Simulation summary

Within RPBE ΔSCF on r²SCAN+rVV10 geometries, a C atom (in CH3Cl2Si; bonded to 3 H and Si) of reacted SiMeCl3 (split into CH3Cl2Si (on Ni) and Cl (on Al and Ni)) on clean (110)-oriented NiAl surface (surface coverage 1.08 nm⁻²) (remark: not checked against measurements; other products may be lower) is found to have a core-level C 1s binding-energy shift (relative to C bonded to 3 H and Si in gaseous SiMeCl3, after adding the adsorbate-free surface's work function) of -2.18 eV.
polar orthorhombic (Pca21) ZrO₂ with Sr on 6.25% of the cation sites and compensating vacancies on 3.12% of the O sites (single-domain (001) epitaxial film at +2% in-plane biaxial strain, single Zr₃₀Sr₂O₆₂ SQS, 1 ∥ long axis, 3 ∥ polarization defined relative to the fluorite phase) was studied in DFT-PBEsol (remark: not checked against measurements), where its elastic constant C44 equals 70 GPa, its elastic constant C55 equals 51 GPa and its elastic constant C66 equals 74 GPa.
gaseous AlFI⁺ (singlet, cation of: fluoroiodoaluminium) was studied in ωB97X-D3(BJ), where its harmonic wavenumber (mode 1 of 4 in ascending order) equals 145 cm-1, its harmonic wavenumber (mode 2 of 4 in ascending order) equals 150 cm-1, its harmonic wavenumber (mode 3 of 4 in ascending order) equals 358 cm-1 and its harmonic wavenumber (mode 4 of 4 in ascending order) equals 1002 cm-1.
a single gas-phase pair of neutral Li and I atoms (lowest electronic state found, classical scattering, repulsive part of the potential, Li projectile on a stationary I target, lab-frame energy) was studied in scalar-relativistic r²SCAN (remark: not checked against measurements), where its nuclear stopping cross section (at 105 eV) equals 24.3 eV Å², its nuclear stopping cross section (at 316 eV) equals 38.1 eV Å², its nuclear stopping cross section (at 1055 eV) equals 53.1 eV Å² and its nuclear stopping cross section (at 3164 eV) equals 63.0 eV Å².
Within HSE06 ΔSCF on r²SCAN+rVV10 geometries, a surface F atom (bonded to Hf; 0.5 Å below the adsorbate-free surface's top heavy atom) beside intact adsorbed iPrOH on fluorinated (-111) face of monoclinic-phase HfO₂ carrying 18.3 fluorine atoms per square nanometer (surface coverage 0.76 nm⁻²) (remark: its lab check passed, but had no case like this; the surface is metastable, as it has a lower form; a bond of the surface opens) is found to have a core-level F 1s binding energy (from the vacuum level of the adsorbate-free surface, calibrated to one measured line) of 691.16 eV.
Within LAK on r²SCAN geometries, a Zn atom (neighbours O at 1.93, 1.99 and 2.09 Å; H at 1.72 Å; nearest metal Zn at 2.71 Å; 1.72 Å from the defect) at interstitial H (charge -1; as H on metal; nearest metals Zn at 1.7 Å, Zn at 1.8 Å, Zn at 1.9 Å, Ga at 3.1 Å and Ga at 3.5 Å) in amorphous ternary oxide containing gallium and zinc in a mole ratio of 2 to 1 (remark: such values missed their lab check; a learned potential made the glass; usually not the lowest form at this charge; includes a lasting rearrangement of the glass) is found to have a quadrupole coupling C_Q of ⁶⁷Zn of -16.2 MHz and a field-gradient asymmetry η of 0.63.
The reaction O(surface) + 1/2 S2(g) → S(surface) + 1/2 O2(g) on surface obtained from bare monoclinic ZrO₂(-111) by removing 6.8 O per nm² and filling the vacated sites with S (periodic surface cell, 1.33 nm² in area) was studied in RPBE//r²SCAN+rVV10 (remark: not checked against measurements), where its mean reaction energy (from zero up to this coverage) equals 1.99 eV.
the gas-phase reaction Cd(NEt2)2 → Cd(NHEt)(NEt2) + C2H4 was studied in ωB97M(2)//PBE0-D3(BJ) (remark: not checked against measurements; a lower saddle may have been missed), where its activation enthalpy at 298 K (one step) equals 253.3 kJ/mol.
gaseous Mg(allyl)2 (name: bis(allyl)magnesium) was studied in binary-encounter-Bethe (BEB) theory on Hartree-Fock orbitals with an ωB97M-V threshold (remark: not checked against measurements), where its peak total electron-impact ionization cross section equals 18.0 Å² and its electron energy at the peak of the ionization cross section equals 68 eV.
Within optB88-vdW//rev-vdW-DF2, the reaction H2* + O* → OH* + H* on Mo/Si-terminated tetragonal MoSi2(110) (remark: not checked against measurements) is found to have a reaction energy (each species adsorbed separately) of 0.52 eV.
Within RPBE-D3//r²SCAN+rVV10, SiH3Cl adsorbed on bare anatase TiO2(101) (coverage 0.86 per nm², intact) (remark: not checked against measurements; at best metastable, as a reacted form is lower in r2SCAN+rVV10) is found to have an adsorption energy (negative if bound) of -0.48 eV.
Within ωB97X-D3(BJ), the gas-phase ligand exchange Cu(acac)2 + SiH2Cl2 → Cu(acac)Cl + SiH2ClOC(CH3)(CHC(CH3)(O)) (acac: acetylacetonate) is found to have an activation entropy at 298 K and 1 bar (from separated reactants, doublet path) of -195.5 J/(mol K) and a zero-point contribution to the activation enthalpy (from separated reactants, doublet path) of 7.4 kJ/mol.
Within harmonic transition-state theory on rev-vdW-DF2, the reaction C6H6* → cyclo[CCHCHCHCHCH]* + H* on Si-terminated Mo3Si(110) (remark: this method missed its lab check on barriers) is found to have a log10 of the forward rate constant in s⁻¹ (200 °C) of 3.0, a log10 of the forward rate constant in s⁻¹ (300 °C) of 4.6, a log10 of the forward rate constant in s⁻¹ (400 °C) of 5.7, a log10 of the backward rate constant in s⁻¹ (300 °C, per site at unit coverages) of 6.7 and a log10 of the reaction probability per collision from the gas (300 °C) of -6.4.
gaseous AgS (name: silver monosulfide) was studied in ωB97M-V without VV10//ωB97X-D3(BJ), where its dipole moment equals 5.04 D.
Within r²SCAN+rVV10, Mo(110) precovered with 0.5 ML O in threefold hollow sites (2×1), with 21.5 F/nm² then adsorbed (periodic surface cell, 1.12 nm² in area) (remark: a rebuilt layer, which a real surface needn't reach) is found to have a mean Bader charge before the modification (lifted surface Mo bonded to 6 F of the added atoms) of 0.62 e, a mean Bader charge after the modification (lifted surface Mo bonded to 6 F of the added atoms) of 2.20 e, a mean length of the intact back bonds to Mo before the modification (lifted surface Mo bonded to 6 F of the added atoms) of 2.723 Å and a mean length of the intact back bonds to Mo after the modification (lifted surface Mo bonded to 6 F of the added atoms) of 2.723 Å.
Within ωB97X-D3(BJ), gaseous SiHF (name: fluorosilylene) is found to have a harmonic wavenumber (mode 1 of 3 in ascending order) of 849 cm-1, a harmonic wavenumber (mode 2 of 3 in ascending order) of 882 cm-1 and a harmonic wavenumber (mode 3 of 3 in ascending order) of 2012 cm-1.